Simulation summary

AsB<sub>2</sub>P [P-4m2] by r²SCAN, at 300 K with vibrations -> r2SCAN volume at 300 K including vibrational effects 12.76 Å³/atom